First-principles data

[DFT (LDA)] Ca5Pb3 (P63/mcm): average DOS within approximately ±0.4 eV of the Fermi level = 0.658 states/eV per atom
[DFT-r2SCAN] Sr2CoZnO2Se2 (Cm, no. 8), O-site S (next to 1 Zn), 1/8 substitution: total spin moment ms of the cell = 0.000 μ_B, highest spin magnetic moment among all atomic sites = 2.290 μ_B
[DFT-PBEsol] Co3PtNi3 (P63/m, no. 176): shear sound speed (polycrystalline) = 2.889 km/s, Debye temperature ΘD from the average sound velocity = 430.6 K
[B1WC] ordered AgTe0.5SSe0.5 (Cc, no. 9): calculated width of the largest electronic gap close to EF = 2.186 eV, calculated energy of the lowest unoccupied state relative to the highest occupied state = 2.186 eV
[DFT-HSE06] Hf6Fe5Ni (Immm), neutral Fe vacancy (site 2 of 3), 24-atom cell, from the pure elements (remark: doubtful: it includes the strain energy of another functional's geometry): formation energy E_f = 0.5 eV
[rVV10] antarcticite (CaH12O6Cl2), O-site N (3-fold site), 1/12 substitution: total spin moment ms of the cell = 1 μ_B, highest spin magnetic moment among all atomic sites = 0.615 μ_B
[PET-OMat-S (machine-learned potential)] YSc2AlO6 (R3, no. 146), Al-site Sn, 1/4 substitution: substitution energy = 3.9 eV
[optB88-vdW] TlCdCrCl6 (11-20) surface (P312, no. 149), 13.0 Å thick: EA = 5.6 eV
[r2SCAN+D3(BJ)-ATM] Ag4Sn2Se5 (R-3m, no. 166): volume = 25 Å³/atom
[sX-LDA] ordered Sb2SSe0.5Te1.5 (Cm, no. 8), freestanding sheet, 1 monolayer: calculated energy band gap = 1.0 eV
[DFT-r2SCAN] Mg3Cd4Se2Te5 (P1, no. 1): lattice parameter a = 4.522 Å, unit-cell edge length b = 7.809 Å, c lattice constant = 13.46 Å
[DFT-HSE06] ordered In0.25Al0.75As0.125Sb0.875 (P3m1, no. 156), Sb-site Sn (site 6 of 7), 1/28 substitution: calculated width of the largest electronic gap close to EF = 0.518 eV, calculated energy of the lowest unoccupied state relative to the highest occupied state = 0.000 eV
[DFT-PBEsol] CoNi2Al2, (10-11) slab, ca. 9 Å thick, in the ordered crystal's own setting: net spin moment = 0.1 μB per atom
[r2SCAN+D3(BJ)-ATM] SrCu3Ge2 (C2/m), (110) surface, 11.6 Å film (remark: doubtful: it includes the strain energy of another functional's geometry): surface energy γ = 1.3 J m-2
[vdW-DF2] Ti4MoAl3 (Cm, no. 8), neutral antisite Mo on the Al sublattice (next to 4 Al, 2 Mo and 6 Ti), supercell of 32 atoms: average DOS within approximately ±0.4 eV of the Fermi level = 0.907 states/eV per atom
[DFT-HSE06] NbTi2SiC4 (P3m1, no. 156), C-site B (next to 3 Si and 1 Ti), 1/16 substitution: average DOS within approximately ±0.4 eV of the Fermi level = 0.278 states/eV per atom
[DFT-r2SCAN] CuSbSe (P213, no. 198), Sb-site Sn, 1/8 substitution: substitution energy = -0.5 eV
[mBEEF] RbLi2F3 (100) surface (Immm, no. 71), 5.8 Å thick: EA = 1.0 eV
[DFT-HSE06] Ba2RuN2 (I4/mmm, no. 139), neutral H in an interstitial position, supercell of 25 atoms: calculated energy of the lowest unoccupied state relative to the highest occupied state = 0.000 eV
[optPBE-vdW] B1 USb, neutral U vacancy, supercell of 32 atoms: highest spin magnetic moment among all atomic sites = 2.394 μ_B
[DFT-PBEsol] SnPt2O6, neutral Pt vacancy in a sheet, supercell of 27 atoms (remark: doubtful): EA = 7.4 eV
[PET-OMat-S (machine-learned potential)] BeAg2GeS4 (I-4, no. 82), Ge-site Bi, 1/4 substitution: substitution energy = 1.3 eV
[DFT-HSE06] CaMo2O4 (Cmcm, no. 63), neutral Ca vacancy, pure-element reservoirs, 42-atom supercell (remark: doubtful: it includes the strain energy of another functional's geometry): formation energy E_f = 3.1 eV
[DFT-HSE06] PdGa4Al (I4/mcm, no. 140), Al-site Cd, doped with 12.5% cadmium: average DOS within approximately ±0.4 eV of the Fermi level = 0.220 states/eV per atom